{"formula": "Pt(111) with adsorbed N2H4 and no other surface species or termination layer", "case": "molecularly adsorbed at 0.94 per nm²", "xc": "vdW-DF2", "shortest bond from adsorbate N to surface Pt [Å]": 2.18}